DFT results

Crystal, Symmetry, Case, Method, Remark, Quadrupole coupling eQVzz/h of ⁵⁵Mn [MHz]
wurtzite GaN, P63mc, "In on Ga's site next to Mn on Ga's site, charge +2, spin 1, about C1 symmetry, nucleus: Mn with 4 N at 1.78 to 1.82 Å, part of the defect and with the most spin", r2SCAN on HSE06 geometries, not checked against measurements, -9.78